Q: What does r2SCAN+rVV10 give for C$_{9}$H$_{12}$BIO$_{5}$ [P$\bar{1}$, no. 2]?
A: The bulk modulus is 15 GPa.

Q: What does r2SCAN give for alpha-Al$_{2}$BaGe$_{2}$?
A: The bulk modulus is 58 GPa.